1. Rh3InGaS2 (R-3m): MS2 heat of formation -0.51 eV per atom